formula	symmetry	method	result
Ba₂FeSbO₆	Fm3̄m	r²SCAN+U	m*_DOS (electrons) 1.3 m0; electron effective density of states (Nc) at 300 K 3.8e+19 cm^-3; energy offset of the next same-spin conduction band 0.14 eV; effective mass of a hole (m*_h) 1.4 m0; hole DOS mass m_dh 3.9 m0; effective density of states in the valence band at 300 K 1.9e+20 cm^-3
BiCuSe₂	Pnma	r²SCAN+rVV10	m*_DOS (electrons) 1.3 m0; electron effective density of states (Nc) at 300 K 3.8e+19 cm^-3; energy separation to the next conduction band 0.00 eV; effective mass of a hole (m*_h) 1.8 m0; hole DOS mass m_dh 2.8 m0; effective density of states in the valence band at 300 K 1.2e+20 cm^-3
Ru2SeS3	P21	DFT (r2SCAN)	m*_DOS (electrons) 0.37 m0; electron effective density of states (Nc) at 300 K 5.6e+18 cm^-3; energy separation to the next conduction band 1.65 eV; effective mass of a hole (m*_h) 2.2 m0; hole DOS mass m_dh 5.5 m0; effective density of states in the valence band at 300 K 3.3e+20 cm^-3
Rb₂CuAuF₈	Immm	DFT (r2SCAN)	m*_DOS (electrons) 8.4 m0; electron effective density of states (Nc) at 300 K 6.1e+20 cm^-3; energy separation to the next conduction band 1.65 eV; effective mass of a hole (m*_h) 9.9 m0; hole DOS mass m_dh 11 m0; effective density of states in the valence band at 300 K 8.8e+20 cm^-3
Ca₃CdSe₄	P4/mmm	r²SCAN+rVV10	m*_DOS (electrons) 0.24 m0; electron effective density of states (Nc) at 300 K 3e+18 cm^-3; energy separation to the next conduction band 0.83 eV; effective mass of a hole (m*_h) 0.51 m0; hole DOS mass m_dh 2.0 m0; effective density of states in the valence band at 300 K 7.2e+19 cm^-3
CsPbBrCl₂	P4/mbm	r²SCAN+rVV10	m*_DOS (electrons) 0.52 m0; electron effective density of states (Nc) at 300 K 9.3e+18 cm^-3; energy separation to the next conduction band 0.44 eV; effective mass of a hole (m*_h) 0.28 m0; hole DOS mass m_dh 0.28 m0; effective density of states in the valence band at 300 K 3.8e+18 cm^-3
CaCoP₄O₁₂	C2/c	r²SCAN+U	m*_DOS (electrons) 27 m0; electron effective density of states (Nc) at 300 K 3.4e+21 cm^-3; energy offset of the next same-spin conduction band 1.00 eV; hole DOS mass m_dh 16 m0; effective density of states in the valence band at 300 K 1.5e+21 cm^-3; separation of the two highest valence bands in the VBM spin channel 0.13 eV
Pr₂W₂O₉	P2₁/c	DFT (r2SCAN)	m*_DOS (electrons) 9.9 m0; electron effective density of states (Nc) at 300 K 7.8e+20 cm^-3; energy separation to the next conduction band 0.00 eV; effective mass of a hole (m*_h) 5.6 m0; hole DOS mass m_dh 9.8 m0; effective density of states in the valence band at 300 K 7.7e+20 cm^-3